DFT results

compound	case	method	remark	result
bare Cu(111)	reaction Ru(EtCp)2 → Ru(EtCp)* + EtCp* (Ru(EtCp)2 = bis(ethylcyclopentadienyl)ruthenium) at a full inhibitor layer of acetic acid (bound by AcOH → C2H3O2* + ½ H2; 6.7 per nm²), less one molecule per cell,, 1.48 nm² cell	r²SCAN+rVV10	an unconfirmed saddle; the inhibitors move aside, over an unknown barrier	q_B(reacting Cu, TS) from Bader charge analysis 0.01 e; q_B(reacting Ru, TS) from Bader charge analysis 0.65 e
Cu₂O(100) with 5.6 bridging OH per 100 Å² (model for the native oxide on copper)	reaction MoF6 → MoF5* + F*, 1.43 nm² periodic slab model	r²SCAN+rVV10	-	q_B(reacting Cu, TS) from Bader charge analysis 0.70 e; q_B(reacting O, TS) from Bader charge analysis -1.17 e; q_B(reacting Mo, TS) from Bader charge analysis 2.83 e; q_B(reacting F, TS) from Bader charge analysis -0.80 e